Computed values

| Compound | Symmetry | Method | Result | measured |
|---|---|---|---|---|
| trigonal Ge$_{3}$C | P3m1 | PET-OMat-S (machine-learned potential) | isotropic shear modulus μ (Hill approximation) 43.07 GPa; aggregate Young's modulus Y (VRH) 109.9 GPa; elastic tensor component C$_{11}$ 124.0 GPa; elastic tensor component C$_{12}$ 50.30 GPa; elastic tensor component C$_{13}$ 54.80 GPa; elastic tensor component C$_{33}$ 178.3 GPa | - |
| orthorhombic PZT 50/50 (Pb$_{2}$ZrTiO$_{6}$) | Amm2 | DFT (PBE) | isotropic shear modulus μ (Hill approximation) 24.40 GPa; aggregate Young's modulus Y (VRH) 64.45 GPa; Voigt-Reuss-Hill Poisson ratio ν$_{VRH}$ 0.321; longitudinal sound speed in the polycrystalline material 3.518 km s⁻¹; polycrystalline transverse sound velocity 1.807 km s⁻¹ | PbZr0.5Ti0.5O3 (alloy): shear modulus = 30 GPa (ceramic, sample possibly porous) |
| ZrS3 | P21/m | PBE+D3(BJ) | isotropic shear modulus μ (Hill approximation) 25.85 GPa; aggregate Young's modulus Y (VRH) 64.68 GPa; Voigt-Reuss-Hill Poisson ratio ν$_{VRH}$ 0.251 | - |
| orthorhombic TiTaNbMo$_{3}$ | Cmm2 | PET-OMat-S (machine-learned potential) | isotropic shear modulus μ (Hill approximation) 47.88 GPa; aggregate Young's modulus Y (VRH) 132.9 GPa; Voigt-Reuss-Hill Poisson ratio ν$_{VRH}$ 0.388; longitudinal sound speed in the polycrystalline material 5.074 km s⁻¹; polycrystalline transverse sound velocity 2.172 km s⁻¹; elastic-constant Debye temperature T$_{D}$ 286.3 K | - |